Formula, Space group, Case, Theory, Result
Co1 Si3 Zr1, "Cmmm, #65", -, HISS, electronic density of states near the Fermi level (within about 0.4 eV) 0.218 states/eV per atom
Ge1 Ni1 Ti1, "P31m, #157", "neutral vacancy on the germanium sublattice (next to 3 Ni and 6 Ti), 27 atoms/cell", MS2, electronic density of states near the Fermi level (within about 0.4 eV) 0.756 states/eV per atom
L12 Ni3Fe, "Pm-3m, #221", "rhenium substituting for nickel, 1/24 substitution", DFT-LDA, electronic density of states near the Fermi level (within about 0.4 eV) 1.093 states/eV per atom; spin polarisation in the vicinity of the Fermi level -49.32 %; highest spin magnetic moment among all atomic sites 2.749 Bohr magnetons
Cr2 Hf1 N5 Zr2, "C2/m, #12", "neutral vacancy on the nitrogen sublattice (next to 2 Cr, 1 Hf and 3 Zr), 30 atoms/cell", HSE, electronic density of states near the Fermi level (within about 0.4 eV) 0.198 states/eV per atom; spin polarisation in the vicinity of the Fermi level -0.24 %; total spin moment m_s of the cell 17.7 Bohr magnetons; highest spin magnetic moment among all atomic sites 2.962 Bohr magnetons
ordered WGe0.25Si1.75, "P4mm, #99", "gallium substituting for silicon (site 4 of 5), 1/28 substitution", HSE, electronic density of states near the Fermi level (within about 0.4 eV) 0.119 states/eV per atom
In3NAsSb, Imm2, "P substituting for N, 1 in 5", HSE, electronic density of states near the Fermi level (within about 0.4 eV) 0.119 states/eV per atom
AgCu4Al3, P3m1, -, HSE, electronic density of states near the Fermi level (within about 0.4 eV) 0.239 states/eV per atom
Al7 Y3 Zn4, "P-1, #2", "neutral vacancy on the zinc sublattice (9-fold site), 28 atoms/cell", HSE, electronic density of states near the Fermi level (within about 0.4 eV) 0.326 states/eV per atom